Simulation summary

DFT (r2SCAN) predicts that ZnBe2Se3 (space group P3m1) has a compression modulus of 74 GPa.